MgYRh (P31m), Hf_Y, 1 in every 9 substituted by optB86b-vdW -> DOS within ~0.4 eV of EF 0.586 states/eV per atom
(100) La2PdO2 surface (I4/mmm), slab thickness = 7.9 Å by r2SCAN+D3(BJ)-ATM -> surface formation energy 0.89 J m⁻²
Mg4CdZnO6 (C2/m), neutral Va_Zn, supercell of 48 atoms by BLYP (remark: doubtful: the moment doesn't fit the electron count, so bands are partly filled on this k-mesh) -> net spin magnetic moment per cell 1.893 μ_B, largest atomic spin magnetic moment 0.131 μ_B
(001) WPtAu surface (P4/nmm), slab thickness = 12.3 Å by EAM (force field) -> surface formation energy 0.90 J m⁻²
In5AsSb4 (R-3m) by PET-OMAD-S (machine-learned potential) -> wavenumber of the lowest-lying optical phonon at the Brillouin zone centre (negative if imaginary) 36.74 1/cm
(100) BaInGa2Ge surface (C2), slab thickness = 7.2 Å by PBEsol -> work function Φ 3.71 eV
RhNi3 (P6_3/mmc) by PBEsol+SOC -> DOS within ~0.2 eV of EF 1.642 states/eV per atom, largest atomic spin magnetic moment 0.802 μ_B, maximum absolute local orbital moment 0.049 μ_B
BaSe2O5 (barium diselenite) (C2/c) by r2SCAN+D3(BJ) -> effective mass of electrons 1.09 m_0
(001) VAlF5 surface (Immm), slab thickness = 11.3 Å by r2SCAN -> conduction band minimum below the vacuum level 4.49 eV
Sr3MnN3 (P6_3/m) by PBEsol+DMFT -> largest persistent d-electron local moment in the paramagnet 1.569 μ_B, largest unscreened (instantaneous) d-shell local moment 2.209 μ_B, quasi-particle mass in units of the bare band mass 2.797
WPd2Ag (P4/mmm), Au_Ag, 25% Au doping by HSE06 -> DOS within ~0.4 eV of EF 0.437 states/eV per atom
In2AlTe4 (I-42m), neutral Va_Te, supercell of 28 atoms by optB88-vdW -> DOS within ~0.4 eV of EF 0.263 states/eV per atom
melilite-type Ca2ZnSi2O7, Bi_Zn, 1 in every 4 substituted by PBEsol -> net spin magnetic moment per cell 1 μ_B
KRbNaIrBr6 (Cm) by PBEsol -> volume 32.4 Å^3/atom
(110) TaCoCuAl surface (P4mm), slab thickness = 9.9 Å by MACE-MPA-0 (machine-learned potential) -> surface formation energy 1.80 J m⁻²
Rb2Mn3O4 (P-1), Al substituting for Mn (site 2 of 2), 1 in 12 by r2SCAN (remark: not the ground state) -> net spin magnetic moment per cell 54 μ_B, largest atomic spin magnetic moment 4.168 μ_B
Fe3Co2NiGe3 (Amm2) by r2SCAN -> volume 12.4 Å^3/atom
NaSnBr3, sheet by HSE06 -> theoretical widest DOS gap near the Fermi level EF 3.084 eV, theoretical energy separation between the highest filled and lowest empty states 3.084 eV
NbNi3Se4 (P-43m), Cu_Ni, 1 in every 12 substituted by r2SCAN -> lattice parameter a 5.529 Å, average distance from the dopant site to its 4 nearest neighbors 2.472 Å, relative change in volume per atom 0.598 %
(110) CaAg2TeSe4 surface (Imma), slab thickness = 8.5 Å by LDA -> work function Φ 5.04 eV
HfTaW2Si2 (Fmm2), Ti_W, 25% Ti doping by r2SCAN -> lattice parameter a 5.043 Å, lattice constant b 8.775 Å, cell length c 8.547 Å, average distance from the dopant site to its 15 nearest neighbors 3.003 Å, relative change in volume per atom 0.938 %
(110) TiRh5Ga4 surface (P4/mmm), slab thickness = 8.3 Å by r2SCAN -> theoretical bandgap energy 0.00 eV
Ti2Ni (Fd-3m), Bi_Ti (14-fold site), 1 in every 16 substituted by PET-OMat-S (machine-learned potential) -> substitutional energy 0.36 eV
(10-10) Ti4In3 surface (P6_3/m), slab thickness = 13.8 Å by PBEsol -> DOS within ~0.2 eV of EF 1.292 states/eV per atom